First-principles data

Zr-segregated Mo(110)/Ru(0001) coincidence interface (preferred site, one solute per 1.05 nm², interface cell of 15:16 surface cells, relative rotation 24.7°, strain applied to Ru 3% and 0.9%) was studied in r²SCAN (remark: an idealized interface, with no sites tried inside the Ru), where its distance from the Zr solute to the nearest Ru atom equals 2.62 angstrom, its distance from the Zr solute to the nearest Mo atom equals 2.79 angstrom, its Zr solute charge from Bader analysis equals 1.35 e and its Voronoi atomic volume of segregated Zr equals 16.8 Å^3.